Calculated properties

We ran r²SCAN on the 14 O atoms (those within 4 Å of the defect) at an O vacancy (charge 0; the missing O was bonded to 2 In and 2 Ga; nearest metals In at 1.9 Å, Ga at 1.9 Å, Ga at 2.4 Å, In at 2.4 Å and In at 3.6 Å) in non-crystalline In–Ga–Zn oxide with [In]:[Ga]:[Zn] = 2:3:1 (remark: not checked against measurements; a learned potential made the glass) and found that its mean O 1s ΔBE (initial state, same atoms, defective minus defect-free) is -0.03 eV.
We ran r²SCAN on the 13 O atoms (those within 4 Å of the defect) at an O vacancy (charge +2; the missing O was bonded to 3 Ga; nearest metals Ga at 1.8 Å, Ga at 1.9 Å, Ga at 2.6 Å, Ga at 3.2 Å and Ga at 3.3 Å) in amorphous Ga-Zn oxide (Ga:Zn = 5:1) (remark: not checked against measurements; a learned potential made the glass; includes a lasting rearrangement of the glass; without the cell's charged background, about 0.2 eV higher per unit of positive charge) and found that its mean O 1s ΔBE (initial state, same atoms, defective minus defect-free) is 0.10 eV.
When the 11 O atoms (those within 4 Å of the defect) at an O vacancy holding one H (charge +1; as H on metal; the missing O was bonded to 1 Ga and 3 Zn; nearest metals Ga at 1.7 Å, Zn at 2.2 Å, Zn at 2.3 Å, Zn at 2.6 Å and Zn at 3.4 Å) in a-Ga-Zn-O (cation ratio Ga:Zn = 1:2) is calculated with r²SCAN (remark: not checked against measurements; a learned potential made the glass; without the cell's charged background, about 0.2 eV higher per unit of positive charge), the mean O 1s ΔBE (initial state, same atoms, defective minus defect-free) is 0.22 eV.
When the 12 O atoms (those within 4 Å of the defect) at an O vacancy (charge 0; the missing O was bonded to 3 In; nearest metals In at 1.5 Å, In at 2.3 Å, In at 2.8 Å, In at 3.8 Å and In at 3.9 Å) in non-crystalline In–Ga–Zn oxide with [In]:[Ga]:[Zn] = 4:1:1 is calculated with r²SCAN (remark: not checked against measurements; a learned potential made the glass; includes a lasting rearrangement of the glass), the mean O 1s ΔBE (initial state, same atoms, defective minus defect-free) is 0.11 eV.